Crystal	Space group	Case	Method	Energy difference ΔE with respect to the unstrained lattice [meV/atom]	Mean in-plane stress σ∥ (positive = tensile) [GPa]
monoclinic aluminum niobate	-	biaxial ε∥ = -3%, (001) plane	PBE	26.05	-11.91
sinoite (disilicon dinitride oxide)	-	biaxial ε∥ = +2%, (001) plane	SevenNet-l3i5+D3(BJ) (machine-learned potential)	9.440	6.421
InBPAs	P3m1	biaxial ε∥ = +0.8%, (10-10) plane	PET-OMAD-S (machine-learned potential)	1.256	1.354
Sb4SeTe5	R-3m	-0.75% biaxial strain in the (001) plane	PET-OMat-S+D3(BJ) (machine-learned potential)	0.033	-0.073